DFT results

DFT-r2SCAN gives a neutral Si vacancy (site 3 of 4) in Si7C3 (I-4m2) (50-atom cell) (remark: doubtful: the result may have an error that comes from the set-up or the analysis) an average outward movement of the atoms coordinating the defect site of -0.032 Å.
DFT-HSE06 gives the Si_In defect in Mg2AgInTe4 (No. 121) (1 of 4 replaced) (remark: doubtful: it includes the strain energy of another functional's geometry) a ΔE_sub of 2.23 eV.